Q: What does r2SCAN+rVV10 give for Y8P3Te4Se (space group No. 166)?
A: The colour CIELAB (L*) is 57, the colour CIELAB (a*) is 0.00, the colour CIELAB (b*) is 0.00 and the colour CIELAB (C*) is 0.00.

Task: estimate the r2SCAN meta-GGA result for ZrCoRhSn (space group F-43m).
Answer: colour CIELAB (L*) 78, colour CIELAB (a*) -4, colour CIELAB (b*) 7 and colour CIELAB (C*) 8

Q: What does r2SCAN meta-GGA give for YHf2Cu6 (space group No. 191)?
A: The colour CIELAB (L*) is 84, the colour CIELAB (a*) is 0.00, the colour CIELAB (b*) is 16 and the colour CIELAB (C*) is 16.

Task: estimate the r2SCAN meta-GGA result for In5Ga2Sn (space group No. 2).
Answer: colour CIELAB (L*) 94, colour CIELAB (a*) -1, colour CIELAB (b*) -1 and colour CIELAB (C*) 1